Q: What does rev-vdW-DF2 give for the reaction Mo(CH2CHCH2)Cp(CO)2* → Mo(CH2CHCH)Cp(CO)2* + H* on Mo(110) precovered with 2.9 CH2CHCH2 per nm² (1.75 nm² cell) (remark: this method missed its lab check on clean surfaces' barriers; the layer rearranges into a higher form than its reference, and a lower one may exist; an adsorbed state may be short-lived; the search may have missed a lower arrangement of the layer; only an estimate, as no saddle converged)?
A: The activation barrier from the adsorbed reactant is 0.27 eV.